Computed values

Compound & Space group & Case & Theory & Result \\
\hline
tetragonal MgSc2ZrN4 & I-42m & - & PBE0 & lowest optical phonon at the zone centre (negative if imaginary) 229.9 cm⁻¹ \\
rhombohedral Sr3CuAg2As3 & R32 & - & r2SCAN & lowest optical phonon at the zone centre (negative if imaginary) 69.70 cm⁻¹ \\
orthorhombic CdSn3O4 & Amm2 & (001)-plane biaxial strain: +1% & rVV10 & lowest optical phonon at the zone centre (negative if imaginary) 65.54 cm⁻¹ \\
hexagonal ZrAuAl & P63/mmc & +3% [11-20] uniaxial strain & HSE06 & lowest optical phonon at the zone centre (negative if imaginary) -97.12 cm⁻¹ \\
BaCd2S3 & Immm & on the lattice of BaSr2S3 & PBEsol & lowest optical phonon at the zone centre (negative if imaginary) -158.3 cm⁻¹ \\
tetragonal K2Li2SeTe & P4mm & +1.2% [110] uniaxial strain & PET-OMat-S (machine-learned potential) & lowest optical phonon at the zone centre (negative if imaginary) 77.70 cm⁻¹ \\
tetragonal Na2InGaSe4 & I-4 & - & r2SCAN & lowest optical phonon at the zone centre (negative if imaginary) 54.49 cm⁻¹ \\
orthorhombic Mg2HgZnTe4 & Pmm2 & (100)-plane biaxial strain: -0.8% & r2SCAN+D3(BJ) & lowest optical phonon at the zone centre (negative if imaginary) 23.99 cm⁻¹; mean electronic relative permittivity 7.029; long-wavelength refractive index (mean over directions) 2.651 \\
rhombohedral Fe5Ni3 & R32 & - & PET-OMat-S (machine-learned potential) & lowest optical phonon at the zone centre (negative if imaginary) 94.26 cm⁻¹ \\
tetragonal Mg2PbGeP4 & I-4 & - & PBEsol & lowest optical phonon at the zone centre (negative if imaginary) 72.88 cm⁻¹ \\
rhombohedral MgGeS2 & R-3m & - & PBEsol & lowest optical phonon at the zone centre (negative if imaginary) 74.15 cm⁻¹ \\
orthorhombic TiWCoCu & Pmmm & +2% [001] uniaxial strain & PBEsol & lowest optical phonon at the zone centre (negative if imaginary) 135.7 cm⁻¹ \\